Computed values

Q: What does DFT (PBEsol) give for V3GaC (Pm-3m)?
A: The bulk modulus is 206 GPa.